DFT results

crystal, functional, remark, thermodynamically stable charge state with the Fermi level at mid-gap [e], upper end of the range of stable charges [e], lower end of the range of stable charges [e]
an adatom of Se on free-standing monolayer WSe2 (2H) under 2% biaxial compression, dielectric-dependent range-separated hybrid r2SCAN, -, 0.00, 0.00, -1
Si interstitial inside the layer of free-standing monolayer 2H-WS₂, HSE06, a charge is only barely stable, 0.00, 1, -1
N substituting for S in an isolated 2H-MoS₂ monolayer biaxially stretched by 4%, dielectric-dependent range-separated hybrid r2SCAN, -, 0.00, 1, -1